Within HSE06-D3(BJ)//r2SCAN+rVV10, the reaction O-H* + Mo(NtBu)2(NMe2)2 → O-Mo(NtBu)(NHtBu)(NMe2)2* (Mo(NtBu)2(NMe2)2 = bis(tert-butylimido)bis(dimethylamido)molybdenum) on methylated a-SiO2 representing SiOCH, with surface densities of 2.8 nm⁻² for Si-CH3 and 1.4 nm⁻² for OH (1.45 nm² periodic slab model) (remark: r2SCAN+rVV10 missed its lab check on barriers; one patch of a glass that a learned potential made; the slab may have a lower form) is found to have an activation barrier (from the adsorbed state) of 0.44 eV and a transition-state energy (relative to the separated reactants) of -0.72 eV.
Within rev-vdW-DF2//r2SCAN+rVV10, the reaction Si-H* + Si2Cl6 → Si-Si(SiCl3)Cl2* + HCl (ligand exchange on a hydrogen-ended surface; SiCl3 = trichlorosilyl) on H-terminated Si(111) (one H per surface Si atom) (computational cell spanning 1.15 nm^2) (remark: not checked against measurements) is found to have an activation barrier (from the adsorbed state) of 2.20 eV, a transition-state energy (relative to the separated reactants) of 1.83 eV, a reverse barrier (from the adsorbed products) of 1.66 eV and an overall barrier (largest rise from any state to a later one, desorption included) of 2.20 eV.